First-principles data

rhombohedral BaSrSbI (R3m)
functional: HISS
theoretical VBM–CBM gap: 1.87 eV

orthorhombic LaYGaSn (Amm2), keeping the LaYGaAl lattice
functional: HSE06
theoretical VBM–CBM gap: 0.00 eV

orthorhombic CsRb4I2Cl3 (Immm)
functional: HSE06
theoretical VBM–CBM gap: 4.97 eV

rhombohedral Nb2V3Al (R-3m), ε_biax = -2.4% in the (11-20) plane
functional: LDA
theoretical VBM–CBM gap: 0.00 eV

hexagonal Hf4CuGaC2 (P-6m2)
functional: HSE06
theoretical VBM–CBM gap: 0.00 eV

monoclinic B2S2Te9 (C2)
functional: rVV10
theoretical VBM–CBM gap: 0.00 eV

Zn3CdSb4P4 (P1)
functional: HSEsol
theoretical VBM–CBM gap: 0.32 eV

Sr4MgZnAl2In4 (P1)
functional: LDA
theoretical VBM–CBM gap: 0.00 eV